Computed values

When sequential thermal exposure of Co/Si-terminated CoSi₂(110) to the amidinate Co(iPr-amd)2 and then SiH₂I₂ for CoSi₂ ALD (doses: 10 Pa for 2 s then 100 Pa for 10 s, with 5 s purges, iPr-amd: N,N'-diisopropylacetamidinate) is calculated with a mean-field microkinetic model on optB88-vdW//rev-vdW-DF2 (worse than guessing on published processes) (remark: this model missed its lab check; the precursor already loosens a ligand as it lands; the model has no sink for the precursor's carbon, so any that stays limits growth; no growth of CoSi2, with solid C favoured; that may be false, as this functional puts deposition too far uphill), the net Co growth per cycle at 100 °C is 0.00 atoms/nm², the net Si growth per cycle at 100 °C is 0.00 atoms/nm², the net Co growth per cycle at 200 °C is 0.00 atoms/nm², the net Si growth per cycle at 200 °C is 0.00 atoms/nm², the net Co growth per cycle at 300 °C is 0.00 atoms/nm² and the net Si growth per cycle at 300 °C is 0.00 atoms/nm².

We ran a mean-field microkinetic model on RPBE//rev-vdW-DF2 (worse than guessing on published processes) on Co(Me-amd)2/CH₃OH thermal ALD of Co on Co(0001) (doses: 10 Pa for 2 s then 100 Pa for 10 s, with 5 s purges, Me-amd: N,N'-dimethylacetamidinate) (remark: this model missed its lab check; the model has no sink for the precursor's carbon, so any that stays limits growth; saturation is unsure, as dense layers rebuild the surface; no growth of Co; that may be false, as this functional puts deposition too far uphill) and found that its net Co growth per cycle at 100 °C is 0.00 atoms/nm², its net Co growth per cycle at 200 °C is 0.00 atoms/nm², its net Co growth per cycle at 300 °C is 0.00 atoms/nm² and its net Co growth per cycle at 400 °C is 0.00 atoms/nm².